compound  case  functional  remark  bulk-to-segregation-site energy difference for the solute, substitutional in bulk CoSi2 as reference (negative = exothermic segregation) [eV]
Mg replacing Co at the Σ11 (113)[1-10] STGB in fluorite-structure CoSi2  substituting for Co 3.6 Å from the boundary plane, one solute atom per 0.94 nm²  r²SCAN  not checked against measurements  -0.60